{"formula": "KBr2", "sg": "C2/m", "case": "(010) surface, 4.9 Å film", "xc": "PBEsol", "surface formation energy [J/m^2]": 0.09}
{"formula": "CsY2TlSe4(11-20) slab", "sg": "P-6m2", "case": "d_slab = 4.1 Å", "xc": "r²SCAN", "surface formation energy [J/m^2]": 0.41}
{"formula": "Ag5Al", "sg": "P-62m", "case": "(10-10) surface, 4.3 Å film", "xc": "HSEsol", "remark": "doubtful: it includes the strain energy of another functional's geometry", "surface formation energy [J/m^2]": 1.10}
{"formula": "Ba5Ga2Bi5(110) slab", "sg": "C2/m", "case": "d_slab = 13.4 Å", "xc": "HSE06", "remark": "doubtful: it includes the strain energy of another functional's geometry", "surface formation energy [J/m^2]": 0.47}
{"formula": "RbAgHgTe2(100) slab", "sg": "C2/m", "case": "d_slab = 20.6 Å", "xc": "HSE06", "remark": "doubtful: it includes the strain energy of another functional's geometry", "surface formation energy [J/m^2]": 0.12}
{"formula": "ordered Mg0.25Cd0.25Zn0.5Te(11-20) slab", "sg": "P3m1", "case": "d_slab = 11.0 Å", "xc": "r2SCAN+rVV10", "surface formation energy [J/m^2]": 0.36}
{"formula": "Mg2ZnS2Se(100) slab", "sg": "Cmc21", "case": "d_slab = 17.9 Å", "xc": "PBEsol", "surface formation energy [J/m^2]": 0.58}
{"formula": "HfCo2B2(100) slab", "sg": "I4/mmm", "case": "d_slab = 6.8 Å", "xc": "mBEEF", "remark": "doubtful: it includes the strain energy of another functional's geometry", "surface formation energy [J/m^2]": 3.37}
{"formula": "ZnVO3", "sg": "Pnma", "case": "(001) surface, 10.1 Å film", "xc": "AM05", "remark": "doubtful: it includes the strain energy of another functional's geometry", "surface formation energy [J/m^2]": 1.11}
{"formula": "IrNi2Sb6", "sg": "P-31m", "case": "(11-20) surface, 6.6 Å film", "xc": "r²SCAN", "surface formation energy [J/m^2]": 1.10}
{"formula": "USiS(100) slab", "sg": "P4/nmm", "case": "d_slab = 3.7 Å", "xc": "PBEsol", "surface formation energy [J/m^2]": 1.42}
{"formula": "Ca3Cu4Si2(010) slab", "sg": "C2/m", "case": "d_slab = 8.0 Å", "xc": "optB86b-vdW", "remark": "doubtful: it includes the strain energy of another functional's geometry", "surface formation energy [J/m^2]": 1.20}
{"formula": "CrIrGa2(110) slab", "sg": "Fm-3m", "case": "d_slab = 10.7 Å", "xc": "LDA", "remark": "doubtful: it includes the strain energy of another functional's geometry", "surface formation energy [J/m^2]": 1.67}
{"formula": "Ni3In(311) slab", "sg": "Pm-3m", "case": "d_slab = 4.4 Å", "xc": "PET-OMat-S (machine-learned potential)", "surface formation energy [J/m^2]": 1.45}
{"formula": "SrPdSb(100) slab", "sg": "I41md", "case": "d_slab = 4.5 Å", "xc": "HSE06", "remark": "doubtful: it includes the strain energy of another functional's geometry", "surface formation energy [J/m^2]": 0.79}
{"formula": "Mg2Y3Sc(101) slab", "sg": "P4/mmm", "case": "d_slab = 10.4 Å", "xc": "LDA", "remark": "doubtful: it includes the strain energy of another functional's geometry", "surface formation energy [J/m^2]": 1.17}
{"formula": "LaTaO4", "sg": "I41/a", "case": "(101) surface, 9.7 Å film", "xc": "PBEsol", "surface formation energy [J/m^2]": 0.96}
{"formula": "Cs2VF4(001) slab", "sg": "I4/mmm", "case": "d_slab = 21.9 Å", "xc": "vdW-DF-C09", "remark": "not the ground state; doubtful: it includes the strain energy of another functional's geometry", "surface formation energy [J/m^2]": 0.24}
{"formula": "U2AsN2", "sg": "P-3m1", "case": "(11-20) surface, 3.8 Å film", "xc": "PBEsol", "surface formation energy [J/m^2]": 1.57}
{"formula": "Zr3Ag5(110) slab", "sg": "P4/mmm", "case": "d_slab = 11.8 Å", "xc": "HSE06", "remark": "doubtful: it includes the strain energy of another functional's geometry", "surface formation energy [J/m^2]": 1.27}
{"formula": "PdCu8", "sg": "I4/mmm", "case": "(100) surface, 15.3 Å film", "xc": "SevenNet-0 (machine-learned potential)", "surface formation energy [J/m^2]": 1.54}
{"formula": "Ti2TaRh3(110) slab", "sg": "P4/mmm", "case": "d_slab = 8.2 Å", "xc": "HSE06", "remark": "doubtful: it includes the strain energy of another functional's geometry", "surface formation energy [J/m^2]": 2.21}
{"formula": "YSc4Ir5(101) slab", "sg": "P4/mmm", "case": "d_slab = 9.5 Å", "xc": "N12", "remark": "doubtful: it includes the strain energy of another functional's geometry", "surface formation energy [J/m^2]": 2.38}
{"formula": "AcZn2VN4", "sg": "I-42m", "case": "(100) surface, 10.7 Å film", "xc": "PBEsol", "surface formation energy [J/m^2]": 1.28}